Q: What does r2SCAN give for the (111) surface of NiRhP (P4/nmm) (ending in P over Rh)?
A: The surface energy is 1.60 J/m².

Q: What does r2SCAN give for a skutterudite Co₂Ge₃S₃(112̄0) slab (outermost layer S, subsurface Ge, from the bulk band edges)?
A: The electron affinity is 4.06 eV.

Q: What does HSE06 give for the (1 0 0) face of titanite (calcium titanosilicate) (No. 15) (outermost layer O, subsurface O and CaTiSiO, from the bulk band edges)?
A: The ionization potential is 8.15 eV.

Q: What does HSE06 give for Sn on Te's site in α-TeO2 (P41212) (remark: further charges may be stable)?
A: The zero phonon line (hole capture at charge -1) is 2.38 eV, the relaxation energy (hole capture at charge -1) is 1.24 eV, the mean phonon energy (hole capture at charge -1) is 50 meV, the lower bound on the Huang Rhys factor (hole capture at charge -1) is 24.8, the classical barrier to nonradiative capture (hole capture at charge -1) is 0.26 eV and the emission peak if radiative (hole capture at charge -1) is 1.14 eV.

Q: What does r²SCAN with HSE06 band edges give for a vacancy on the Mg sublattice in BaSr₂MgSi₂O₈ (No. 164) (in the growth that favours it most)?
A: The formation energy with Fermi level at valence band top (charge +2) is 2.99 eV, the formation energy with Fermi level at valence band top (charge -1) is 5.01 eV and the formation energy with Fermi level at valence band top (charge -2) is 6.33 eV.

Q: What does r²SCAN+rVV10 give for Ge₂SeS (No. 11)?
A: The volume is 22.4 Å³ per atom.

Task: estimate the HSE06 result for a Ba₄Si₃Br₂(0 1 0) slab (No. 14) (outermost layer Ba, subsurface Ba and Ba, from the bulk band edges).
Answer: electron affinity 2.27 eV

Task: estimate the r²SCAN+rVV10 with HSE06 band edges result for a Li-on-Zn substitution in CsHoZnTe₃ (No. 63) (in the growth that favours it most).
Answer: formation energy with Fermi level at valence band top (charge +1) 1.14 eV, formation energy with Fermi level at valence band top (charge 0) 0.56 eV and formation energy with Fermi level at valence band top (charge -1) 0.60 eV

Task: estimate the HSE06 result for a N-on-O substitution in bismuth orthogermanate (Bi₄Ge₃O₁₂) (No. 220).
Answer: transition level above valence band (+1/0) 0.71 eV, transition level below conduction band (+1/0) 4.24 eV, transition level above valence band (0/-1) 1.66 eV and transition level below conduction band (0/-1) 3.30 eV

Task: estimate the r²SCAN with HSE06 band edges result for a vacancy on the S sublattice in CZSiS (Cu₂ZnSiS₄) (No. 31) (site 4b at 0.24 0.83 0.87, in the growth that favours it most) (remark: further charges may be stable).
Answer: formation energy with Fermi level in mid gap 2.34 eV

Q: What does HSE06 give for the (100) surface of Pb3O4 (P42/mbc) (ending in Pb (out of PbO2) over 2 O (out of PbO2) and Pb, from the bulk band edges)?
A: The electron affinity is 3.15 eV.

Q: What does r2SCAN give for the (10-11) surface of huntite-type YGa3(BO3)4 (R32) (ending in 2 O over Ga, from the bulk band edges)?
A: The electron affinity is 2.46 eV.

Task: estimate the r2SCAN result for a CaCu5-type LaCu₅(101̄1) slab (outermost layer a half-occupied layer of Cu, subsurface Cu and Cu).
Answer: work function 4.19 eV

Task: estimate the r²SCAN with HSE06 band edges result for interstitial Mg in magnesium orthogermanate (Mg₂GeO₄) (No. 227) (in the growth that favours it most) (remark: further charges may be stable).
Answer: formation energy with Fermi level at valence band top (charge +2) -1.39 eV, formation energy with Fermi level at valence band top (charge +1) 2.72 eV and formation energy with Fermi level at valence band top (charge 0) 6.43 eV

Task: estimate the r2SCAN result for a BaCoN₃(0 1 0) slab (No. 12) (outermost layer BaCoN₃, subsurface BaCoN₃).
Answer: surface energy 0.47 J/m²

Q: What does r²SCAN with HSE06 band edges give for interstitial Ag in AgBiS2 (R-3m) (in the growth that favours it most)?
A: The formation energy with Fermi level at valence band top (charge +1) is 0.16 eV and the formation energy with Fermi level at valence band top (charge 0) is 1.26 eV.

Task: estimate the HSE06 result for a stannite-type CuZn₂InS₄(1 1 0) slab (outermost layer S, subsurface 2 Zn, from the bulk band edges).
Answer: ionization potential 6.23 eV

Q: What does r²SCAN+rVV10 give for a CsCd₄As₃(1 0 2) slab (No. 123) (outermost layer Cd, subsurface Cd and As, from the bulk band edges)?
A: The electron affinity is 3.42 eV.

Q: What does r2SCAN give for a CaCu₄P₃(1 0 2) slab (No. 123) (outermost layer Cu, subsurface P)?
A: The tensile surface stress averaged over directions is 0.8 N/m.

Task: estimate the HSE06 result for diffusion of interstitial Zr in zinc-blende ZnS (2+ charge state) (remark: this method missed its lab check).
Answer: migration barrier (in all three dimensions) 0.81 eV

Task: estimate the r²SCAN+rVV10 result for SnTeSe₄ (No. 10).
Answer: energy of formation -0.21 eV per atom

Q: What does r2SCAN give for the (01-12) surface of Ag2Nb4O11 (R-3c) (ending in 0.5 O (out of AgO) over half a plane of NbO, AgO0.5 (out of AgO) and O)?
A: The surface energy is 0.85 J/m².

Q: What does r²SCAN+rVV10 give for AuSe₂Br (No. 8)?
A: The energy of formation is -0.12 eV per atom.

Task: estimate the r²SCAN with HSE06 band edges result for F on S's site in B2CS (I-42d).
Answer: transition level above valence band (+1/0) 1.76 eV and transition level below conduction band (+1/0) 0.46 eV